Computed values

- MgZn3O2S2 (Pmm2): PBEsol (remark: doubtful: the cell and its end members may not have kept one structure) energy of mixing from Mg2OS and Zn2OS in the Pmmn structure -45.19 meV/atom